Calculations on Lu4S3O4 (Amm2) with r²SCAN yield a static dielectric constant of 18.1.